| crystal | theory | remark | electronic dielectric constant | static dielectric constant |
|---|---|---|---|---|
| amorphous Hf79La21 oxide | r2SCAN+rVV10 | a learned potential made the glass | 4.29 | 20.4 |
| amorphous Al73Mg27 oxide | r2SCAN+rVV10 | a learned potential made the glass | 2.75 | 8.12 |